First-principles data

crystal  space group  case  functional  remark  result
ordered Mg0.5Zn0.5Se  P-4m2, #115  antimony-for-selenium substitution, alloy with an ordered atomic arrangement  r2SCAN+rVV10 with HSE06 band edges  a charge may not be stable; an unsure finite-size correction; the host's gap may be too narrow; this method missed its lab check  transition level above valence band (+3/+2) 0.24 eV; transition level below conduction band (+3/+2) 2.70 eV
gas-phase oxidative addition Pt(CH3)2(cod) + SiH2Cl2 → Pt(SiH2Cl)(CH3)2(cod)Cl  -  cod: 1,5-cyclooctadiene  ωB97X-D3(BJ)  -  transition-state entropy at 298 K and 1 bar (relative to the separated reactants, singlet path) -173.6 J/(mol K); zero-point contribution to the transition-state enthalpy (relative to the separated reactants, singlet path) 4.7 kJ/mol